Simulation summary

TaWSSe<sub>3</sub> (space group P-3m1), pressure: 4 GPa by HSE06+D3(BJ) → N(E) within ~0.4 eV of E<sub>F</sub> 0.277 states/eV per atom
Zr5SSe5Te4 (space group P3m1) by TM → N(E) within ~0.4 eV of E<sub>F</sub> 0.283 states/eV per atom
CoRh<sub>3</sub>Bi<sub>4</sub>P<sub>4</sub> (space group P1), biaxially strained by -3% in the (100) plane by MGGAC (remark: doubtful: the average over energy may be far from the value at the Fermi level itself, and can even change the other way) → N(E) within ~0.4 eV of E<sub>F</sub> 0.179 states/eV per atom
SnSiC4P8 (space group P-43m) by TM → N(E) within ~0.4 eV of E<sub>F</sub> 0.591 states/eV per atom
HfTaO<sub>4</sub> (space group P4/nmm), pressure: 5 GPa by DFT-r2SCAN (remark: doubtful: the average over energy may be far from the value at the Fermi level itself, and can even change the other way) → N(E) within ~0.4 eV of E<sub>F</sub> 0.648 states/eV per atom
NbSn<sub>3</sub>Se<sub>6</sub>Te<sub>2</sub> (space group P3m1) by HSE06+D3(BJ) → N(E) within ~0.4 eV of E<sub>F</sub> 0.451 states/eV per atom
Hf<sub>2</sub>TiPd<sub>2</sub>Ni<sub>2</sub>Sb<sub>4</sub> (space group Pm), pressure: 8 GPa by BLYP → N(E) within ~0.4 eV of E<sub>F</sub> 0.391 states/eV per atom
CdPd5Zn2 (space group P42/mmc) by DFT-r2SCAN → N(E) within ~0.4 eV of E<sub>F</sub> 0.335 states/eV per atom, energy per atom referenced to the I4/mmm atomic arrangement -28.13 meV atom⁻¹
WReS<sub>2</sub>Te<sub>2</sub> (space group Cm), pressure: 2 GPa by HISS (remark: doubtful: the result may owe much to the strain of another method's geometry) → N(E) within ~0.4 eV of E<sub>F</sub> 0.110 states/eV per atom
LuNi<sub>6</sub>Se<sub>8</sub> (space group Fm-3m), keeping the LuCu<sub>6</sub>Se<sub>8</sub> lattice by r²SCAN-L → N(E) within ~0.4 eV of E<sub>F</sub> 1.089 states/eV per atom
Mn<sub>3</sub>Ni<sub>2</sub>IrSi<sub>6</sub> (space group C2/m) by DFT (LDA) → N(E) within ~0.4 eV of E<sub>F</sub> 0.486 states/eV per atom
Hf<sub>4</sub>GaO<sub>8</sub> (space group F-43m), biaxially strained by -0.5% in the (001) plane by DFT-PBEsol → N(E) within ~0.4 eV of E<sub>F</sub> 0.225 states/eV per atom, E<sub>strain</sub> 0.276 meV atom⁻¹, mean in-plane stress (negative in compression) -0.582 GPa
Ca<sub>3</sub>Ag<sub>2</sub>Sn<sub>2</sub>As<sub>4</sub> (space group P-3m1), biaxially strained by +1% in the (0001) plane by DFT-HSE06 → N(E) within ~0.4 eV of E<sub>F</sub> 0.088 states/eV per atom
Ta5WRu6 (space group Immm) by rev-vdW-DF2 → N(E) within ~0.4 eV of E<sub>F</sub> 0.541 states/eV per atom
WCrSi<sub>4</sub>C<sub>6</sub> (space group P3m1), biaxially strained by +1.6% in the (0001) plane by DFT-HSE06 → N(E) within ~0.4 eV of E<sub>F</sub> 0.129 states/eV per atom, near-E<sub>F</sub> spin polarization 19.09 %, largest on-site spin moment 2.394 μB
Mo<sub>3</sub>Hf<sub>2</sub>Ta<sub>3</sub>C<sub>8</sub> (space group P2/m) by HSE12s → N(E) within ~0.4 eV of E<sub>F</sub> 0.253 states/eV per atom
Nb<sub>3</sub>GeO<sub>6</sub> (space group P6<sub>3</sub>22) by DFT (LDA) → N(E) within ~0.4 eV of E<sub>F</sub> 0.423 states/eV per atom
Ca<sub>2</sub>CoNi<sub>3</sub> (space group C2/m), uniaxial [010] strain of +1.2% by DFT-PBEsol → N(E) within ~0.4 eV of E<sub>F</sub> 1.048 states/eV per atom, largest on-site spin moment 1.007 μB, E<sub>strain</sub> 0.799 meV atom⁻¹, uniaxial tensile stress (negative in compression) 1.468 GPa
Sc8Ru6CoRh (space group Cmmm), +3% uniaxial strain along [010] by DFT-r2SCAN → N(E) within ~0.4 eV of E<sub>F</sub> 0.698 states/eV per atom, E<sub>strain</sub> 9.147 meV atom⁻¹, uniaxial tensile stress (negative in compression) 6.002 GPa
Fe<sub>3</sub>RuNi<sub>8</sub> (space group C2/m) by DFT (LDA) → N(E) within ~0.4 eV of E<sub>F</sub> 1.182 states/eV per atom, near-E<sub>F</sub> spin polarization -27.77 %, largest on-site spin moment 2.638 μB
CrRh<sub>2</sub>Ni<sub>9</sub> (space group P4/mmm) by DFT-r2SCAN → N(E) within ~0.4 eV of E<sub>F</sub> 1.162 states/eV per atom, near-E<sub>F</sub> spin polarization -36.57 %, shear modulus (VRH average) 100.4 GPa, isotropic Young's modulus in the Voigt–Reuss–Hill (VRH) scheme 258.9 GPa, c<sub>11</sub> 287.7 GPa, c<sub>12</sub> 164.1 GPa
Ba2Mg6SnSi2 (space group Cm) by DFT-r2SCAN → N(E) within ~0.4 eV of E<sub>F</sub> 0.354 states/eV per atom
Sn5PbSe8 (space group C2/m) by DFT-HSE06 → N(E) within ~0.4 eV of E<sub>F</sub> 0.407 states/eV per atom
Ag<sub>4</sub>CuAuBi<sub>2</sub>Te<sub>8</sub> (space group I-4m2) by LAK → N(E) within ~0.4 eV of E<sub>F</sub> 0.564 states/eV per atom
LaGd3Cd12 (space group P-6m2) by DFT-r2SCAN → N(E) within ~0.4 eV of E<sub>F</sub> 0.550 states/eV per atom, near-E<sub>F</sub> spin polarization -7.20 %, largest on-site spin moment 7.278 μB
D024 TiPt3 (space group P63/mmc), +1.5% biaxial strain in the (10-10) plane by mBEEF → N(E) within ~0.4 eV of E<sub>F</sub> 0.511 states/eV per atom
TlSe-type In<sub>0.5</sub>Ga<sub>0.5</sub>Se, relaxed from P4/ncc by WC → N(E) within ~0.4 eV of E<sub>F</sub> 0.137 states/eV per atom, relative energy vs. the I4/mcm polymorph -21.60 meV atom⁻¹
Pt<sub>4</sub>CoRuCu<sub>8</sub> (space group P2/m) by DFT-PBEsol → N(E) within ~0.4 eV of E<sub>F</sub> 0.635 states/eV per atom, near-E<sub>F</sub> spin polarization -19.24 %, largest on-site spin moment 1.470 μB
Cu<sub>2</sub>InO<sub>4</sub> (space group I4<sub>1</sub>/a) by DFT-r2SCAN (remark: doubtful: the average over energy may be far from the value at the Fermi level itself, and can even change the other way) → N(E) within ~0.4 eV of E<sub>F</sub> 0.272 states/eV per atom
Nb<sub>3</sub>WFe<sub>2</sub> (space group P4/mmm), antiferromagnetic order between adjacent (100) planes by DFT-r2SCAN → N(E) within ~0.4 eV of E<sub>F</sub> 0.910 states/eV per atom, largest on-site spin moment 1.842 μB, energy relative to the ferromagnetically initialized state 73.17 meV per Fe atom
Co<sub>10</sub>CuNi (space group Cm) by DFT-r2SCAN → N(E) within ~0.4 eV of E<sub>F</sub> 0.797 states/eV per atom, near-E<sub>F</sub> spin polarization -68.47 %, largest on-site spin moment 1.841 μB
Sc<sub>4</sub>SiSe<sub>2</sub>S (space group Pmmm) by DFT-PBEsol → N(E) within ~0.4 eV of E<sub>F</sub> 0.402 states/eV per atom, energy per atom referenced to the I4/mmm atomic arrangement 13.59 meV atom⁻¹